{"formula": "4H-silicon carbide", "sg": "P63mc, No. 186", "case": "silicon on the carbon site complexed with a vanadium atom occupying a silicon lattice site, 4H polytype, charge -1, C3v symmetry, atom: the defect's Si, with 3 Si and 1 V as neighbours", "xc": "PBEsol at r2SCAN's lattice", "single-atom (Einstein) wavenumber (stiffest axis, with all other atoms held) [cm-1]": 466}
{"formula": "added Co atom in a-Na2Si2O5", "case": "charge 0, mean over cells", "xc": "r²SCAN", "remark": "a learned potential made the glass; an electronic state is unsure", "Bader charge of Co (at the transition state of migration) [e]": 0.28, "net spin moment (at the transition state of migration) [μB]": 2, "distance from Co to its nearest atom (at the transition state of migration) [Å]": 1.89, "strain energy of the glass (at the transition state of migration) [eV]": 2.41}